Formula & Functional & Remark & Energy relative to the free atom (at the transition state for passing through) [eV] & Energy relative to an adatom on the pristine sheet (at the transition state for passing through) [eV] \\
\hline
Ca/InSe monolayer with one upper-face Se monovacancy (one Ca atom, no substrate) & RPBE on r2SCAN+rVV10 geometries & the same calculation in r2SCAN+rVV10 missed its lab check & -0.63 & 0.32 \\